{"compound": "Pnma NiSi(011) on Pnma NiGe(011)", "method": "r²SCAN+rVV10", "interface separation energy [J m⁻²]": 3.36, "shortest nearest-neighbor distance across the interface [Å]": 2.32, "work function difference (film minus the substrate) [eV]": 0.0441}
{"compound": "D03 Fe3Si(111)/rhombohedral RbTmS2(0001)", "method": "r²SCAN+rVV10 with HSE06 band edges", "remark": "this method failed a lab check: a barrier's change between two metals on one substrate; 4f levels left out", "electron injection barrier [eV]": 2.92, "hole injection barrier [eV]": 0.263}